DFT results

* Nb3Ni5Sb5 (C2), Mn substituting for Nb (site 1 of 2), 1 in 6: DFT (PBEsol) (remark: doubtful: it relaxed to a cell whose proportions differ from the given one's by over 8%) substitutional energy 1.7 eV
* rhombohedral Sb (R-3m), point defect Ni$_{Sb}$, 1 in 32: BEEF-vdW DOS within ~0.4 eV of E$_F$ 0.337 states/eV per atom
* (0 0 1)-oriented BiGaO$_3$ surface (P2$_1$/c), 15.1 Å film: HISS+SOC calculated minimum direct energy gap 4.423 eV
* MnFe4Ni (Amm2): DFT (PBEsol) average volume per atom 11 Å3/atom
* RbEuAsS$_3$ (P2$_1$/c): DFT (PBEsol) highest spin moment of any atom 6.776 Bohr magnetons
* Ga8Te4Se3S (P1), neutral Te vacancy (site 1 of 4), 32-atom cell, from the pure elements: r2SCAN+D3(BJ) ΔE$_f$ 2.5 eV
* Au$_{12}$Cu$_3$Zn (P4/mmm), point defect In$_{Au}$ (site 3 of 5), 4.17% In: r2SCAN+SOC (remark: doubtful) DOS within ~0.4 eV of E$_F$ 0.288 states/eV per atom
* Au$_2$CuIn$_2$Sn (P-4m2), point defect Zn$_{Cu}$, 1 in 4: DFT (r2SCAN) substitutional energy -0.7 eV
* BaCa$_3$Zr$_2$Ti$_2$O$_{12}$ (R3m): DFT (PBEsol) hole eff. mass (directional harmonic avg.) 1.428 mₑ
* Rh3NiB2 (C2/m), neutral Ni vacancy, 36-atom cell, from the pure elements: BLYP (remark: doubtful: it includes the strain energy of another functional's geometry) ΔE$_f$ -0.4 eV
* Y3Zn2Ga (P-3m1), (11-20) surface, 10.0 Å film: vdW-DF DOS within ~0.2 eV of E$_F$ 1.009 states/eV per atom
* (1 1 0)-oriented CdGeN$_2$ surface (I-42d), 8.6 Å film: hybrid DFT (HSE06) calculated band gap 2.0 eV
* (11-20)-oriented KLi$_2$AcBi$_2$ surface (P-3m1), 4.9 Å film: hybrid DFT (HSE06) calculated minimum direct energy gap 1.221 eV
* CsCl-type VTc, point defect Fe$_{Tc}$, 1 in 16: DFT (r2SCAN) DOS within ~0.4 eV of E$_F$ 0.570 states/eV per atom
* MnNiZn$_6$ (P4/mmm): DFT (r2SCAN) a-axis length 5.326 Å, lattice parameter c 3.715 Å
* tavorite VPO$_4$F, point defect Ti$_{V}$, 1 in 4: DFT (PBEsol) substitutional energy -2.7 eV